## Hf₄WSi₅ (R3̄m, No. 166)
PBEsol results
formation enthalpy: -0.39 eV/atom

## CsBr (cesium bromide) (P6₃/mmc, No. 194)
r2SCAN results
formation enthalpy: -2.06 eV/atom
lab value: CsBr (cubic, Pm-3m): formation enthalpy -405.4 kJ/mol (298 K)

## Pb₂SrInO₆ (Fm3̄m, No. 225)
revPBE results
formation enthalpy: -0.77 eV/atom

## Ga₂AlAs₃ (R3, No. 146)
PET-OMat-S (machine-learned potential) results
formation enthalpy: -0.38 eV/atom

## ordered W₀.₅Mo₀.₅ (Cmmm, No. 65)
PBEsol results
remark: doubtful: it includes the strain energy of another functional's geometry
formation enthalpy: 0.01 eV/atom

## Ca₄GaSb (R3̄m, No. 166)
PET-MAD-S 1.6 (machine-learned potential) results
formation enthalpy: -0.71 eV/atom

## Pb2BiTaO6 (Amm2)
LDA results
remark: doubtful: it includes the strain energy of another functional's geometry
formation enthalpy: -1.97 eV/atom

## MoTl₂B₂ (Imm2, No. 44)
PBE results
remark: doubtful: it includes the strain energy of another functional's geometry
formation enthalpy: 0.66 eV/atom

## NbW4MoC6 (P-6m2)
PET-MAD-S 1.6 (machine-learned potential) results
formation enthalpy: -0.26 eV/atom

## HgZn₃S₂Se₂ (P3m1, No. 156)
WC results
formation enthalpy: -0.58 eV/atom

## La₂ScYO₆ (P4/mmm, No. 123)
LDA results
formation enthalpy: -3.51 eV/atom

## Bi₄PO₄I (C2/m, No. 12)
LDA results
formation enthalpy: -0.88 eV/atom

## ordered GeS₀.₆Te₀.₄ (I4/mmm, No. 139)
SevenNet-0 (machine-learned potential) results
formation enthalpy: -0.09 eV/atom

## ordered W₀.₇₅Mo₀.₂₅S₂ (P6̄m2, No. 187)
PBE+D3(BJ) results
formation enthalpy: -0.96 eV/atom

## TaNbSe₅ (Imma, No. 74)
PBE results
formation enthalpy: -0.43 eV/atom

## CrMn₂AlN (P4/mmm, No. 123)
rSCAN results
remark: doubtful: it includes the strain energy of another functional's geometry
formation enthalpy: -0.25 eV/atom

## Ba2CuS3 (P-6)
SevenNet-l3i5 (machine-learned potential) results
formation enthalpy: -1.18 eV/atom

## ordered Sn₀.₇₅Ge₀.₂₅O (Cm, No. 8)
LDA results
formation enthalpy: -1.45 eV/atom

## PbAl₂HfO₆ (R32, No. 155)
TPSS results
remark: doubtful: it includes the strain energy of another functional's geometry
formation enthalpy: -2.65 eV/atom

## InGa2As3 (Imm2)
PET-MAD-S 1.6 (machine-learned potential) results
formation enthalpy: -0.41 eV/atom

## Na2Li4Cr2O7 (C2)
PBE+U results
formation enthalpy: -1.99 eV/atom

## hexagonal iron telluride (P6₃/mmc, No. 194)
rev-vdW-DF2 results
formation enthalpy: 0.03 eV/atom

## CrMnPGe (P3m1)
PET-OMat-S (machine-learned potential) results
remark: not the ground state
formation enthalpy: -0.28 eV/atom

## LaPt₂GeSi (Pmm2, No. 25)
BLYP results
remark: doubtful: it includes the strain energy of another functional's geometry
formation enthalpy: -0.88 eV/atom